A sheet of Ta2Pt3S2Se8 (space group C2/m) (1 layer) was studied in r2SCAN+D3(BJ), where its cleavage energy equals 0.44 J/m².